Calculated properties

With r2SCAN+rVV10, we obtain for rhombohedral LiRhO2 (10-14)/cubic NaCl (110) a work of interfacial separation of 0.899 J/m², a shortest nearest-neighbor distance across the interface of 2.39 Å and an interface dipole (ID) of 0.0900 eV.